At the DFT-r2SCAN level, CaPtSn2Si [I4mm] shows an atomic volume of 22.6 Å³/atom.

At the vdW-DF2 level, intermetallic SrZn5 [P6/mmm] shows a formation enthalpy of -0.25 eV/atom.

At the DFT-r2SCAN level, V2Ru3Zn [P4/mmm] shows a formation enthalpy of -0.37 eV/atom.

According to DFT-HSE06, Co2Ag3 [R-3m] (remark: doubtful: it relaxed to a cell whose proportions differ from the given one's by over 8%) has a N(E) within ~0.2 eV of EF of 0.273 states/eV per atom, a spin polarization around the Fermi energy of -14.07 % and a maximum site-projected spin moment of 1.984 Bohr magnetons.